Computed values

| compound | case | theory | remark | migration energy of the Zn–vacancy pair on Cu sites along [110] [eV] | migration energy of the Zn–vacancy pair on Cu sites along [1̄10] [eV] | barrier to zinc migration by an interstitial or interstitialcy mechanism along [110] [eV] | barrier to zinc migration by an interstitial or interstitialcy mechanism along [1̄10] [eV] |
|---|---|---|---|---|---|---|---|
| Zn diffusion along the coincidence interface of Cu(001) with TiN(001) | matched at 13:9 surface cells, rotated by 33.7°, TiN strained by 1.5% and 1.5% | DFT-PBEsol | the same calculation in r2SCAN missed its lab check; an idealized interface | 0.77 | 0.77 | 1.08 | 1.08 |